First-principles data

At the r2SCAN level, BeIn3Zr5 (P63/mcm, hexagonal) shows a lowest intraband plasma frequency over all polarization directions of 1.57 eV, a max. eigenvalue of the ω_p tensor of 3.85 eV, an rms electron velocity at the Fermi level of 2.15 10⁵ m/s, a ρλ product of 18.1 10⁻¹⁶ Ω m², a best-axis resistivity scaling figure of merit ρ_0 × λ of 8.6 10⁻¹⁶ Ω m² and a ρ_0λ along the worst transport axis of 40.1 10⁻¹⁶ Ω m².
At the r2SCAN+rVV10 level, La3BiSe3 (P4/nmm) shows a D_calc of 7.09 g/cm3, a formation energy ΔE_cp relative to the most competing phases of 52 meV atom⁻¹, a cohesive energy per atom of 5.34 eV per atom and a DOS at the Fermi level of 0.52 per eV per atom.
At the r2SCAN level, Cu4InMn (P63mc, hexagonal) shows a D_calc of 8.55 g/cm3, a formation energy ΔE_cp relative to the most competing phases of -15 meV atom⁻¹, a cohesive energy per atom of 3.60 eV per atom and a DOS at the Fermi level of 0.27 per eV per atom.
At the PBE level, Zr4As5S3 (P4mm) shows a theoretical electronic band gap of 0.00 eV.